Simulation summary

Crystal, System, Method, Remark, Quadrupole coupling C_Q of ⁶⁷Zn [MHz]
amorphous In-Zn-O with In:Zn = 1:5, "Zn atom (bonded to 4 O; 3.90 Å from the defect) at an O vacancy holding one H (charge -1; as H on metal; the missing O was bonded to 1 In and 3 Zn; nearest metals Zn at 1.6 Å, Zn at 1.9 Å, In at 2.1 Å, Zn at 2.5 Å and Zn at 3.1 Å)", HSE06 on r2SCAN geometries, "such values missed their lab check; a learned potential made the glass; it may ionize in a larger cell; metals trap two of the electrons, and in HSE06 such forms are almost never as stable as charge +1", 24.2